Simulation summary

1. Mg2SnSiP4 (I-4): r2SCAN maximum phonon frequency 488 cm⁻¹, highest LO phonon frequency at Γ 488 cm⁻¹, mean phonon frequency 264 cm⁻¹, first-moment Debye temperature 506 K, maximum phonon gap width Δω_max 56 cm⁻¹, vibrational zero-point energy 49.0 meV atom⁻¹
2. monoclinic MnCrF5 (C2/c), at 300 K: r²SCAN+U third-order force as a percentage of the second-order force for classical thermal displacements 18, four-phonon percentage of the total scattering rate of heat-carrying phonons 28, off-diagonal contribution to lattice thermal conductivity in percent 33